Computed values

InGaZnO4 in the amorphous phase, O atom (bonded to 1 Ga and 3 Zn; 2.74 Å from the defect) at an O vacancy holding one H (charge +1; as H on metal; the missing O was bonded to 1 In, 1 Ga and 1 Zn; nearest metals Ga at 1.7 Å, Zn at 2.1 Å, In at 2.3 Å, Zn at 2.8 Å and Zn at 3.0 Å)
functional: r2SCAN
remark: not checked against measurements; a learned potential made the glass; without the cell's charged background, about 0.2 eV higher per unit of positive charge; with the core hole its sign may differ
O 1s binding energy shift in the initial-state approximation, relative to the O mean in the pristine film: 0.39 eV
defect-induced initial-state shift in the O 1s binding energy of the same atom: 0.22 eV